Calculated properties

At the r2SCAN+rVV10 level, NiSe2 (space group Pa-3, #205) (no spin) shows a density of 7.05 g/cm³, a cohesive energy of 3.72 eV/atom and a states at Fermi level of 0.627 per eV per atom. Experiment gives NiSe2 (pyrite, Pa-3) a density of 6.72 g/cm³ (powder, 298 K, pycnometry).

According to DFT (PBE), NiCoTe2 (space group P-3m1) has a density of 8.55 g/cm³, an energy above competing phases of 76 meV/atom, a cohesive energy of 3.76 eV/atom and a states at Fermi level of 0.81 per eV per atom.

According to r2SCAN+U, FeF3 (space group P42/mnm) has a density of 3.66 g/cm³. Measurements on FeF3 (D0_12, R-3c) find a density of 3.52 g/cm³.

At the DFT (r2SCAN) level, CaFeO(AsO4) (space group C2/c) shows a density of 4.30 g/cm³, an energy above competing phases of 16 meV/atom and a cohesive energy of 5.05 eV/atom.